First-principles data

r2SCAN+rVV10 predicts that thiophene adsorbed on bare Rh(111) (coverage 1.01 per nm², intact) (remark: at best metastable, as a reacted form is lower in r2SCAN+rVV10) has a shortest bond length between an S atom of the adsorbate and an Rh atom of the surface of 2.26 Å, a shortest bond length between an C atom of the adsorbate and an Rh atom of the surface of 2.08 Å, a largest change in S–C bond distance upon adsorption of 0.091 Å and a largest change in C–C bond distance upon adsorption of 0.060 Å.